At the r²SCAN level, Mn2CoB2 (Cmmm) shows a B_0 of 220 GPa.
According to r²SCAN, LiCuTe(100) surface (F-43m) has a surface energy per unit area of 0.61 J m⁻².